DFT results

| Formula | Symmetry | Case | Method | Remark | Result |
|---|---|---|---|---|---|
| cleavage of the Mo(CO)4(N2)–CO bond in gas-phase Mo(CO)5(N2) | - | - | B2GP-PLYP-D3(BJ)//ωB97X-D3(BJ) | not checked against measurements | BDE(0 K) 1.71 eV |
| beta-Ga2O3 | C2/m | Nb on Ga's site, on the 4i site with 6 O neighbours at a mean 2.00 Å | DD-RSH-CAM | a lower state may be missing | zero-phonon line energy E_ZPL for capture of a hole by the defect with charge +1 3.93 eV; lattice relaxation energy for hole capture by the +1 charge state 1.15 eV; average vibrational quantum for hole capture by a center of charge +1 78 meV; S (Huang–Rhys, lower bound) for h⁺ capture at q = +1 14.7; classical barrier for nonradiative hole capture in charge state +1 1.68 eV; PL band maximum ħω_max for radiative capture of a VBM hole in charge state +1 2.78 eV |
| amorphous Ga-Zn oxide (Ga:Zn = 2:1) | - | Ga atom (bonded to 4 O; 3.40 Å from the defect) at interstitial H (charge +1; as a hydroxyl; nearest metals Ga at 2.4 Å, Zn at 2.5 Å, Zn at 2.5 Å, Ga at 2.7 Å and Ga at 2.8 Å) | r2SCAN | such values missed their lab check; a learned potential made the glass | C_Q(⁷¹Ga) 11.7 MHz; EFG asymmetry parameter η 0.56 |
| gas-phase reaction Hf(NMe2)3(StBu) → Hf(NMe2)3 + StBu | - | - | PBE0-D3(BJ) | not checked against measurements | DH_298 (bond dissociation enthalpy) 390.3 kJ/mol; ΔS of reaction at T = 298 K and p = 1 bar 188 J/(mol K) |
| BN | F-43m | vacancy of N, charge +1, atom: N with 4 B at 1.52 to 1.59 Å, 2.5 Å from the defect | r²SCAN ΔSCF | such values missed their lab check | ΔEB(N 1s) relative to the perfect crystal 0.74 eV; initial-state component of the nitrogen 1s XPS chemical shift, referenced to the defect-free host 0.83 eV; screening contribution to the N 1s binding-energy shift with respect to the pristine crystal -0.09 eV |
| monoclinic hafnium oxide | P21/c | Ti_{i}, charge -1, spin 1/2, about C1 symmetry, nucleus: Hf with 7 O at 2.03 to 2.27 Å, 5.09 Å from the atom with the most spin | r²SCAN on HSE06 geometries | - | Voronoi atomic spin population ρ 0.007 electrons |
| a-InGaZnO4 | - | O atom (bonded to 2 In and 1 Ga; 3.56 Å from the defect) at interstitial H (charge -1; as H on metal; nearest metals Ga at 1.6 Å, Ga at 2.1 Å, Zn at 3.3 Å, In at 3.3 Å and Ga at 3.3 Å) | LAK on r²SCAN geometries | such values missed their lab check; a learned potential made the glass; usually not the lowest form at this charge | ¹⁷O quadrupolar coupling constant C_Q 4.08 MHz |
| elementary step AlHCl* → AlCl* + H* at the Al/Co-terminated (110) surface of CoAl | - | - | rev-vdW-DF2 | this method puts whole depositions too far uphill | energy change of the surface reaction, each species adsorbed on its own -0.17 eV |
| amorphous multicomponent oxide with In, Ga and Zn cations in a mole ratio of 4:2:3 | - | O atom (bonded to 1 In and 2 Ga at 1.85 to 2.08 Å), no defects, quench #4 | r²SCAN with semicore states | such values missed their lab check; a learned potential made the glass | ¹⁷O quadrupolar coupling constant C_Q 6.51 MHz |
| an isolated pair of neutral Sc and Rb atoms | - | lowest electronic state found, spin-unrestricted | scalar-relativistic r²SCAN | - | expectation value of S² at a separation of 0.6 Å 0.00; expectation value of S² at a separation of 0.7 Å 2.00; expectation value of S² at a separation of 0.8 Å 2.01; expectation value of S² at a separation of 0.9 Å 6.01; expectation value of S² at a separation of 1 Å 6.03; expectation value of S² at a separation of 1.1 Å 12 |
| CH3C(O)2CHC(CH3)O* on Ir(211) | - | - | rev-vdW-DF2 | this method missed its lab check | formation energy referenced to gas-phase CH4, H2O and H2 4.16 eV |
| gas-phase dissociation TiEtCl2 → TiCl2 + C2H5 | - | - | PBE0-D3(BJ)//ωB97X-D3(BJ) | not checked against measurements | BDE(0 K) 2.32 eV |
| pentamagnesium digallide (Mg5Ga2) | Ibam | crystal structure from r2SCAN, cell edges c, a, b in order of increasing length | r²SCAN + spin-orbit coupling | - | ballistic conductance per unit area across the (001) plane 0.470 ×10¹⁵ S/m²; ballistic conductance per unit area across the (100) plane 0.446 ×10¹⁵ S/m²; ballistic conductance per unit area across the (010) plane 0.483 ×10¹⁵ S/m²; ballistic conductance per unit area across the (110) plane 0.472 ×10¹⁵ S/m²; ballistic conductance per unit area across the (101) plane 0.475 ×10¹⁵ S/m²; ballistic conductance per unit area across the (011) plane 0.471 ×10¹⁵ S/m² |
| O vacancy near the interface of a SiO2 layer on the polar faces of GaN | - | GaN(0001)/a-SiO2, Ga face, interface 1, 5.8 Å into a-SiO2, site coordinated by 2 Si | HISS | one site in one model; shallow levels aren't counted | most stable defect charge state with the Fermi energy at the valence-band maximum of GaN 2 e; favored charge state under n-type-limit conditions, EF = EC of GaN 0.00 e |
| wurtzite Al0.75Sc0.25N with Be on 18.8% of the cation sites and compensating vacancies on 6.25% of the N sites | - | zero external stress, random alloy modelled by one Al27Sc12Be9N45 SQS | HSE06 | - | clamped static relative permittivity perpendicular to the c axis 9.10; low-frequency dielectric constant for E ∥ c, clamped cell 13.97 |
| rutile TiO2/GeO2 (001) superlattice | - | period of 3 + 3 cation planes, relaxed to zero stress, Amm2 symmetry, axes referred to ideal rutile with a ≤ b | LDA | not checked against measurements; undoped rutile TiO2 comes out much too soft | avg. Ti polar shift ∥ a 0.081 Å; average b-axis polar displacement of titanium atoms 0.081 Å; average c-axis polar displacement of titanium atoms 0.000 Å |
| Ga-Zn-O in the amorphous phase (Ga:Zn at. ratio 1:5) | - | Zn atom (bonded to 4 O at 1.94 to 2.15 Å), no defects, quench #1 | r²SCAN with semicore states | such values missed their lab check; a learned potential made the glass | ⁶⁷Zn NMR quadrupolar coupling parameter C_Q 21.8 MHz |
| bare Mo(110) versus amorphous SiO2 with 4.1 OH per nm² | - | initial uptake of MoO2Cl2 after the inhibitor butyl(dimethylamino)dimethylsilane (100 Pa; a full layer wherever it stays), precursor at 10 Pa | transition-state theory on rev-vdW-DF2//r²SCAN+rVV10 (no better than guessing on published processes) | this method missed its lab check on sticking probabilities; first steps on ideal surfaces, not a film's selectivity; one patch of a glass that a learned potential made; the slab has a lower form; this approach missed its lab check on selectivity; uptake on Mo(110) is rough; uptake on SiO2 may be too high | log10 of the Mo(110)/SiO2 uptake rate ratio at 250 °C 9.7; log10 of the Mo(110)/SiO2 uptake rate ratio at 400 °C 8.5 |
| α-cristobalite SiO2(101), θ(F) = 4.9 nm⁻² | - | etch step (*O)3SiF + F(g) → (*O)2SiF2 + *O• (F• breaking the Si-O back bond, from the Si side), 1.63 nm² surface cell | r²SCAN+rVV10 | this method missed its lab check on barriers; a barrierless path may exist; semilocal DFT tends to lower or remove radicals' barriers | intrinsic activation energy (relative to the adsorbed reactant) 0.06 eV; TS energy relative to separated reactants -0.33 eV; Ea,rev 0.69 eV; Ea,overall (largest rise from any state to a later one) 0.06 eV |
| diamond cubic silicon | Fd-3m | Ni_{Si}, charge +1, spin 1/2, about C3v symmetry, nucleus: Si with 4 Si at 2.35 to 2.37 Å, 5.99 Å from the atom with the most spin, mean of 3 alike | PBEsol on HSE06 geometries | sensitive to the k-mesh | Voronoi atomic spin population ρ 0.012 electrons |
| the reaction CHCHCHCHCCH* + O* → CHCCHCHCCH* + OH* on Mo(111) | - | - | rev-vdW-DF2 | this method missed its lab check | energy barrier measured from the isolated adsorbed reactants 1.30 eV |
| the reaction MoOI4* → MoOI3* + I* on Si-terminated tetragonal MoSi2(112) | - | - | r²SCAN+rVV10//rev-vdW-DF2 | this method puts whole depositions too far uphill; the surface itself rearranges | energy change of the surface reaction, each species adsorbed on its own -1.31 eV |
| Si-site Sb at the (131) twin boundary in the C54 phase of TiSi2 | - | solute coverage of one atom per 0.73 nm², a < b < c setting | r2SCAN | not checked against measurements | change in ideal work of separation per segregant atom, Rice-Wang thermodynamic model, segregant at its most favourable site on either fracture surface (negative if embrittling) -1.74 eV; change in work of separation per unit area (solute at its most stable site on either fracture surface) -0.38 J m-2; free surface segregation energy E_seg (bulk TiSi2 substitutional reference, solute in its lowest-energy site on either fracture surface, exothermic negative) -1.73 eV |
| HfF2⁺ + OH dissociation channel of isolated HfF2(OH)⁺ | - | - | ωB97M-V//ωB97X-D3(BJ) | not checked against measurements | dissociation energy D_0 5.80 eV |